formula & space group & case & functional & electronic permittivity by independent particles \\
\hline
triclinic I2 Ni1 Se6 & P-1 & gap: HSE06, wavelength: 589, thickness: 500 & r²SCAN+rVV10 with independent particles and HSE06's gap & 8.58 \\
tetragonal CsAuI3 perovskite & I4/mmm & gap: HSE06, wavelength: 589, thickness: 500 & r²SCAN+rVV10 with independent particles and HSE06's gap & 11.53 \\
rhombohedral ordered Ga0.75Al1.25O3 & R3 & gap: HSE06, wavelength: 589, thickness: 500 & r²SCAN with independent particles and HSE06's gap & 3.19 \\
cubic Ni7 O8 & Fm-3m & gap: HSE06, wavelength: 589, thickness: 500 & r²SCAN+U with independent particles and HSE06's gap & 5.49 \\
monoclinic La2 O6 Pt1 Zn1 & P2_1/c & gap: HSE06, wavelength: 589, thickness: 500 & r²SCAN with independent particles and HSE06's gap & 5.25 \\
trigonal Ge2 Li1 Lu1 O6 & P-31c & gap: HSE06, wavelength: 589, thickness: 500 & r²SCAN with independent particles and HSE06's gap & 3.53 \\
cubic calcium dihydride & Fm-3m & gap: HSE06, wavelength: 589, thickness: 500 & r²SCAN+rVV10 with independent particles and HSE06's gap & 3.46 \\
NaSn3SbTe5 & R3m & gap: HSE06, wavelength: 589, thickness: 500 & r²SCAN+rVV10 with independent particles and HSE06's gap & 28.29 \\
tetragonal Au1 Cs2 F6 K1 & P4/mmm & gap: HSE06, wavelength: 589, thickness: 500 & r²SCAN+rVV10 with independent particles and HSE06's gap & 2.45 \\
trigonal Li2 N2 Th1 & P-3m1 & gap: HSE06, wavelength: 589, thickness: 500 & r²SCAN with independent particles and HSE06's gap & 5.82 \\
orthorhombic In2 Mg1 P4 Si1 & Pmn2_1 & gap: HSE06, wavelength: 589, thickness: 500 & r²SCAN with independent particles and HSE06's gap & 8.22 \\
rhombohedral zinc hexafluorostannate & R-3 & gap: HSE06, wavelength: 589, thickness: 500 & r²SCAN with independent particles and HSE06's gap & 2.15 \\